First-principles data

Formula	Symmetry	Method	Remark	Result
tetragonal RuNi<sub>3</sub>Ti<sub>8</sub>	No. 123	r2SCAN meta-GGA	-	mean interband ε2 from 800 to 2500 nm 43
orthorhombic Ni<sub>3</sub>Sr<sub>2</sub>Ge<sub>2</sub>	No. 51	r2SCAN meta-GGA	-	plasma frequency 2.66 eV; rms Fermi velocity 2.97 ×10⁵ m/s; resistivity times mean free path 22.9 ×10⁻¹⁶ Ω m²; lowest plasma frequency 0.89 eV; highest plasma frequency 3.57 eV; resistivity times mean free path along best axis 13.1 ×10⁻¹⁶ Ω m²
monoclinic Ni<sub>2</sub>TaSe<sub>3</sub>	No. 11	r2SCAN+rVV10	-	states at the Fermi level per eV per atom of its element (Ni 3d) 0.77; states at the Fermi level per eV per atom of its element (Ta 5d) 0.35; states at the Fermi level per eV per atom of its element (Se 4p) 0.28
monoclinic Pt<sub>8</sub>WV<sub>2</sub>	No. 12	r2SCAN meta-GGA	-	sizes of spin moments (with spin-orbit coupling, V) 1.26 μB
tetragonal Ca<sub>2</sub>SrB<sub>18</sub>	No. 123	r2SCAN meta-GGA	-	mean Bader basin volume (Sr) 16.5 Å³; mean Bader basin volume (Ca) 13.2 Å³; mean Bader basin volume (B) 9.6 Å³
cubic GaNiNb	No. 216	r2SCAN meta-GGA	-	mean Bader basin volume (Nb) 14.9 Å³; mean Bader basin volume (Ni) 15.5 Å³; mean Bader basin volume (Ga) 16.2 Å³
rhombohedral RhMgY<sub>2</sub>O<sub>6</sub>	No. 146	r2SCAN meta-GGA	-	distance to the next valence band of its spin 0.09 eV
SrRuO3	R-3c	r2SCAN meta-GGA	-	permittivity at 633 nm (ε1) 2.6; permittivity at 633 nm (ε2) 3.7
tetragonal IrCo<sub>2</sub>V	No. 123	r2SCAN meta-GGA	-	magnetisation 0.42 T; spin polarisation at Fermi level -73 %
Magnéli phase Ti<sub>9</sub>O<sub>17</sub>	-	HSE06 hybrid DFT	-	sizes of the largest moments within atomic spheres (Ti) 0.60 μB
hexagonal Ga<sub>3</sub>RhRu<sub>2</sub>Sc<sub>3</sub>	No. 189	r2SCAN meta-GGA	metallic, and in good metals electrons carry most of the heat	bulk over shear modulus 4.28; longitudinal sound speed 4.93 km/s; transverse sound speed 2.08 km/s; mean sound speed 2.35 km/s; Debye temperature 275 K; minimum lattice thermal conductivity 0.78 W/(m K)
orthorhombic Ga<sub>2</sub>AgSc	No. 62	r2SCAN meta-GGA	-	absorption of a small sphere in water (400 to 700 nm) 11 μm²/μm³; absorption of a small sphere in water (700 to 1350 nm) 3.2 μm²/μm³